Computed values

When Ti4RuAu (P4/mmm) (+3.6% uniaxial strain along [001], other dimensions held) is calculated with GGA-PBEsol, the reflectance R at λ = 589 nm is 60.80 %, the refractive index at 589 nm is 3.620, the optical constant k at λ = 589 nm is 3.949, the refractive index at 193 nm is 1.107 and the optical constant k at λ = 193 nm is 2.353.
We ran rev-vdW-DF2 on GeH4 (Pmma) and found that its reflectance R at λ = 589 nm is 10.28 %, its optical constant k at λ = 589 nm is 0.701, its refractive index at 193 nm is 1.395 and its optical constant k at λ = 193 nm is 1.237.
When ReTaTe₄ (Amm2) is calculated with r2SCAN+rVV10, the reflectance R at λ = 589 nm is 36.55 %, the refractive index at 589 nm is 3.670, the optical constant k at λ = 589 nm is 1.153, the refractive index at 193 nm is 1.561 and the optical constant k at λ = 193 nm is 2.152.
We ran GGA-PBEsol on Bi2Ir2O7 (Fd-3m) (-0.75% biaxial strain in the (111) plane) and found that its reflectance R at λ = 589 nm is 15.39 %, its refractive index at 589 nm is 2.191, its optical constant k at λ = 589 nm is 0.420, its refractive index at 193 nm is 1.695 and its optical constant k at λ = 193 nm is 1.689.
We ran TASK on SnGeS3 (P-31m) and found that its reflectance R at λ = 589 nm is 24.20 %, its refractive index at 589 nm is 2.887, its optical constant k at λ = 589 nm is 0.357, its refractive index at 193 nm is 2.529 and its optical constant k at λ = 193 nm is 2.063.
When AlGaNi₃W (P4mm) is calculated with r²SCAN, the reflectance R at λ = 589 nm is 46.63 %, the refractive index at 589 nm is 3.095, the optical constant k at λ = 589 nm is 2.535, the refractive index at 193 nm is 1.801 and the optical constant k at λ = 193 nm is 2.365.
We ran r²SCAN on Sc2Zn (I4/mmm) (on the lattice of Sc2Ag) and found that its reflectance R at λ = 589 nm is 47.93 %, its refractive index at 589 nm is 2.180, its optical constant k at λ = 589 nm is 2.576, its refractive index at 193 nm is 1.421 and its optical constant k at λ = 193 nm is 2.447.
When OZn (P3m1) (+1.2% (0001) biaxial strain) is calculated with HSE, the reflectance R at λ = 589 nm is 11.74 %, the refractive index at 589 nm is 2.043, the optical constant k at λ = 589 nm is 0.000, the refractive index at 193 nm is 1.895 and the optical constant k at λ = 193 nm is 0.349. In experiments on unstrained OZn (zincite, P63mc), the refractive index is 2.013 (at 589 nm).
When HfS₅ (Cmcm) (constrained to the TiS₅ lattice) is calculated with r2SCAN+D3(BJ) (remark: doubtful), the reflectance R at λ = 589 nm is 36.37 % and the optical constant k at λ = 589 nm is 1.780.
When AgCl₆Cu (R3̄) (external pressure of 4.5 GPa) is calculated with r²SCAN, the reflectance R at λ = 589 nm is 54.56 %, the refractive index at 589 nm is 1.470, the optical constant k at λ = 589 nm is 2.615, the refractive index at 193 nm is 1.830 and the optical constant k at λ = 193 nm is 0.090.
When CrIrTe (Cmcm) (external pressure of 6 GPa) is calculated with rVV10, the reflectance R at λ = 589 nm is 59.49 %, the refractive index at 589 nm is 4.931, the optical constant k at λ = 589 nm is 3.676, the refractive index at 193 nm is 1.447 and the optical constant k at λ = 193 nm is 2.023.
We ran r²SCAN on Ta5AgIn4 (P4/mmm) (at 8 GPa) (remark: doubtful) and found that its reflectance R at λ = 589 nm is 56.38 %, its refractive index at 589 nm is 2.349 and its optical constant k at λ = 589 nm is 3.213.
We ran GGA-PBEsol on Cu₂MgPd₃ (P3̄m1) (+4.5% (101̄0) biaxial strain) and found that its reflectance R at λ = 589 nm is 59.19 %, its refractive index at 589 nm is 2.343, its optical constant k at λ = 589 nm is 3.434 and its optical constant k at λ = 193 nm is 1.372.
We ran MS1 on ScPd2Pb (Fm-3m) and found that its reflectance R at λ = 589 nm is 50.78 %, its refractive index at 589 nm is 1.757, its optical constant k at λ = 589 nm is 2.584, its refractive index at 193 nm is 1.669 and its optical constant k at λ = 193 nm is 2.424.
We ran WC on PbTe (P6₃/mmc) (-1% strain applied along the [0001] axis) and found that its reflectance R at λ = 589 nm is 62.83 %, its refractive index at 589 nm is 4.673, its optical constant k at λ = 589 nm is 4.255, its refractive index at 193 nm is 0.523 and its optical constant k at λ = 193 nm is 1.763. Experiment gives unstrained PbTe (Fm-3m) a refractive index of 5.5 (infrared, over 3.5-40 um).
When C₂MoN₂Nb₃ (P3m1) is calculated with GGA-PBEsol, the reflectance R at λ = 589 nm is 48.79 %, the refractive index at 589 nm is 4.226, the refractive index at 193 nm is 2.249 and the optical constant k at λ = 193 nm is 2.436.
When AlRbS₂ (Ama2) is calculated with HSE06+BSE, the reflectance R at λ = 589 nm is 10.92 % and the refractive index at 589 nm is 1.987.
When Al₂NiSc (Cmcm) (+1.2% strain applied along the [100] axis) is calculated with N12, the reflectance R at λ = 589 nm is 55.43 %, the refractive index at 589 nm is 2.828, the optical constant k at λ = 589 nm is 3.275, the refractive index at 193 nm is 1.088 and the optical constant k at λ = 193 nm is 2.415.
When CuGeOS (P4/nmm) is calculated with r2SCAN+rVV10, the reflectance R at λ = 589 nm is 8.539 %, the refractive index at 589 nm is 1.261, the optical constant k at λ = 589 nm is 0.635, the refractive index at 193 nm is 1.808 and the optical constant k at λ = 193 nm is 1.056.
When Ni₂Si₂U (P4/nmm) is calculated with r²SCAN (remark: doubtful), the reflectance R at λ = 589 nm is 51.99 %, the refractive index at 589 nm is 3.286, the optical constant k at λ = 589 nm is 3.001, the refractive index at 193 nm is 2.014 and the optical constant k at λ = 193 nm is 1.993.
When O₄Rb₃Re (Imm2) is calculated with r2SCAN0, the reflectance R at λ = 589 nm is 7.971 %, the refractive index at 589 nm is 1.787, the optical constant k at λ = 589 nm is 0.000, the refractive index at 193 nm is 2.114 and the optical constant k at λ = 193 nm is 0.336.
We ran GGA-PBEsol on Al₂CuMo (P4/mmm) (+1.2% (100) biaxial strain) and found that its reflectance R at λ = 589 nm is 46.83 %, its refractive index at 589 nm is 3.320, its optical constant k at λ = 589 nm is 2.513, its refractive index at 193 nm is 2.048 and its optical constant k at λ = 193 nm is 2.476.
We ran revTPSS on As₄BiLa₅ (I4/mmm) and found that its reflectance R at λ = 589 nm is 34.67 %, its refractive index at 589 nm is 3.065, its optical constant k at λ = 589 nm is 1.497, its refractive index at 193 nm is 1.340 and its optical constant k at λ = 193 nm is 2.198.
When Pt2Cu3Au3 (Pm) (Pm order with 43% unlike pairs) is calculated with GGA-PBEsol, the reflectance R at λ = 589 nm is 68.11 %, the refractive index at 589 nm is 1.724, the optical constant k at λ = 589 nm is 3.768 and the optical constant k at λ = 193 nm is 1.620.